Calculated properties

When Cu2GeSSe2 (Cmc21) is calculated with DFT-PBEsol, the bulk modulus B0 is 74 GPa.

We ran DFT-r2SCAN on In3Al2GaAs3Sb3 (P31m) and found that its bulk modulus B0 is 56 GPa.